{"formula": "gas-phase dissociative ionization e⁻ + Si(O)HMe → SiHMe + O⁺ + 2 e⁻", "xc": "B2GP-PLYP-D3(BJ)//ωB97X-D3(BJ)", "remark": "not checked against measurements", "minimum energy thermochemically required for the reaction at 0 K [eV]": 20.15}
{"formula": "low-density amorphous InGaZnO4 (5.53 g/cm³)", "case": "O atom (bonded to 3 In at 2.01 to 2.59 Å), defect-free, quenched sample 4", "xc": "LAK on r2SCAN geometries", "remark": "such values missed their lab check; a learned potential made the glass", "¹⁷O C_Q [MHz]": 4.28}